Calculated properties

Q: What does r2SCAN+rVV10 give for the reaction Si-H* + TaF5 → Si-TaF4* + HF (ligand exchange on a hydrogen-ended surface) on H-terminated Si(100)-(2×1) with one H per dimer atom (1.18 nm² cell)?
A: The μz(TS) − μz(initial surface) per cell with z pointing out of the surface is -0.23 e Å, the Hirshfeld charge on the reacting Si atom in the transition state is -0.06 e, the Hirshfeld charge on the reacting H atom in the transition state is 0.04 e, the Hirshfeld charge on the reacting Ta atom in the transition state is 1.08 e, the Hirshfeld charge on the reacting F atom in the transition state is -0.18 e and the Δμ⊥ per cell after the step vs. the surface before it (positive outward, any gas product removed) is -0.11 e Å.

Q: What does r2SCAN+rVV10 give for the reaction O-H* + Si(OMe)4 + NH3 → O-Si(OMe)3* + MeOH + NH3 (first ligand exchange) on OH-terminated α-cristobalite SiO2(101) with 4.9 OH nm⁻² as single silanols (1.63 nm² cell)?
A: The Δμ⊥ per cell after the step vs. the surface before it (positive outward, any gas product removed) is 0.73 e Å.

Task: estimate the r2SCAN+rVV10 result for the etch step (*Ge)(*Si)(*SiH)GeH + HCl(g) → (*Ge)(*SiH)GeHCl + *SiH (HCl breaking the Ge-Si back bond) on (100) surface of Si0.5Ge0.5 in the 2×1 reconstruction with one H at each end of every dimer (at the Ge that starts bonded to H at 1.54, Si at 2.40, Si at 2.46 and Ge at 2.44 Å, whose 2.40 Å bond breaks, 1.22 nm² cell) (remark: one random arrangement of the alloy).
Answer: change in supercell dipole along the outward surface normal, from the pre-reaction surface to the post-reaction surface free of gaseous products -0.22 e Å

Task: estimate the r2SCAN+rVV10 result for the etch step (*Ge)(*GeH)2Ge(OH) + HF(g) → (*GeH)2GeF(OH) + *GeH (HF breaking the Ge-Ge back bond) on (110) surface of germanium with every outermost atom terminated by a single hydrogen atom (1.36 nm² cell).
Answer: change in the slab's outward dipole per simulation cell on going from the unreacted surface to the saddle point 0.11 e Å, Hirshfeld charge on the reacting F atom at the transition state -0.12 e, Hirshfeld charge on the reacting H atom at the transition state 0.09 e and Δμz per cell (surface with adsorbed products − initial surface, z pointing out of the surface) -0.03 e Å